monoclinic Sn3S2Se4 in Cm was studied in TASK (remark: doubtful), where its electron band mass equals 0.40 m_0. Within DFT-PBEsol, cubic Lu2MgO4 in Fd-3m is found to have an electron band mass of 0.37 m_0.